{"formula": "monolayer WS2 on a polar monolayer of CuBiP2S6", "case": "2×2 on 1×1 cells, the polar layer strained to fit, the polar layer's dipole towards WS2, which lies on its side with the Cu", "xc": "r2SCAN+rVV10", "remark": "not checked against measurements", "valence band edge of WS2 relative to the vacuum below the polar layer [eV]": -6.100, "conduction band edge of WS2 relative to the vacuum below the polar layer [eV]": -4.237}